Calculated properties

compound & symmetry & system & functional & remark & result \\
\hline
Ca$_{2}$CuO$_{3}$ & Immm & ε_[001] = +1.5%, uniaxial & DFT-HSE06 & - & electronic DOS in a window of about ±0.2 eV centered on the Fermi energy 0.090 states/eV per atom; E(ε) − E(0) 1.657 meV per atom; uniaxial stress σ (positive in tension) 2.791 GPa \\
VNiGa & I4mm & - & DFT-HSE06 & - & electronic DOS in a window of about ±0.2 eV centered on the Fermi energy 0.484 states/eV per atom; Fermi velocity averaged over the Fermi surface 3.731 10⁵ m/s \\
CuSbSn & P4/nmm & - & r2SCAN+rVV10 & doubtful & electronic DOS in a window of about ±0.2 eV centered on the Fermi energy 0.275 states/eV per atom \\
Ti$_{2}$RhPtGa$_{2}$ & P$\bar{6}$m2 & +2.4% (0001) biaxial strain, out-of-plane dimension fixed & DFT-r2SCAN & - & electronic DOS in a window of about ±0.2 eV centered on the Fermi energy 0.557 states/eV per atom; E(ε) − E(0) 23.17 meV per atom; direction-averaged in-plane stress σ$_{ip}$ (positive for tension) 9.732 GPa \\
CaMgZnAl & F$\bar{4}$3m & under 1.5 GPa & DFT-HSE06 & - & electronic DOS in a window of about ±0.2 eV centered on the Fermi energy 0.270 states/eV per atom; Fermi velocity averaged over the Fermi surface 10.32 10⁵ m/s \\
LiPtAl$_{2}$ & Fm$\bar{3}$m & - & r2SCAN+rVV10 & - & electronic DOS in a window of about ±0.2 eV centered on the Fermi energy 0.230 states/eV per atom; Fermi velocity averaged over the Fermi surface 10.39 10⁵ m/s \\
TiTaNi$_{2}$Al$_{4}$ & Pmm2 & ε_[001] = -2%, uniaxial & DFT-HSE06 & - & electronic DOS in a window of about ±0.2 eV centered on the Fermi energy 0.372 states/eV per atom; E(ε) − E(0) 3.736 meV per atom; uniaxial stress σ (positive in tension) -4.286 GPa \\
CaTi$_{2}$Ga$_{4}$ & I4/mmm & - & DFT-HSE06 & doubtful: the average over energy may be far from the value at the Fermi level itself, and can even change the other way & electronic DOS in a window of about ±0.2 eV centered on the Fermi energy 0.596 states/eV per atom \\
Ru$_{2}$Cu & I4/mmm & keeping the Ru$_{2}$Pt lattice & DFT (LDA) & - & electronic DOS in a window of about ±0.2 eV centered on the Fermi energy 0.931 states/eV per atom; Fermi velocity averaged over the Fermi surface 4.681 10⁵ m/s \\
ZrNi$_{2}$Si$_{2}$ & I4/mmm & -2.25% (110) biaxial strain, out-of-plane dimension fixed & DFT-PBEsol & - & electronic DOS in a window of about ±0.2 eV centered on the Fermi energy 0.562 states/eV per atom; E(ε) − E(0) 19.96 meV per atom; direction-averaged in-plane stress σ$_{ip}$ (positive for tension) -11.24 GPa \\
BaRuAs & P4/nmm & -1% biaxial strain parallel to (001) & OFR2 & - & electronic DOS in a window of about ±0.2 eV centered on the Fermi energy 0.688 states/eV per atom; E(ε) − E(0) 2.212 meV per atom; direction-averaged in-plane stress σ$_{ip}$ (positive for tension) -1.171 GPa \\
WPtCu & P4/nmm & - & DFT-r2SCAN & - & electronic DOS in a window of about ±0.2 eV centered on the Fermi energy 0.433 states/eV per atom \\
SrAg5 & F-43m & on the lattice of LaAg5 & DFT-HSE06 & - & electronic DOS in a window of about ±0.2 eV centered on the Fermi energy 0.408 states/eV per atom \\
ErPtBi & F-43m & +2% biaxial strain in the (001) plane, other dimensions held & WC & doubtful: the run may have ended in a false, metastable or unconverged electronic or spin state & electronic DOS in a window of about ±0.2 eV centered on the Fermi energy 6.154 states/eV per atom; Fermi velocity averaged over the Fermi surface 0.376 10⁵ m/s; spin polarization P close to the Fermi level -94.12 %; largest on-site spin moment 2.556 Bohr magnetons \\
LaPdGa$_{6}$ & P4/mmm & - & DFT-HSE06 & doubtful & electronic DOS in a window of about ±0.2 eV centered on the Fermi energy 0.249 states/eV per atom \\
MoSi2-type Ti2Pd & I4/mmm & -0.75% biaxial strain in the (110) plane & DFT-HSE06 & - & electronic DOS in a window of about ±0.2 eV centered on the Fermi energy 0.455 states/eV per atom; Fermi velocity averaged over the Fermi surface 5.768 10⁵ m/s; E(ε) − E(0) 1.549 meV per atom; direction-averaged in-plane stress σ$_{ip}$ (positive for tension) -2.038 GPa \\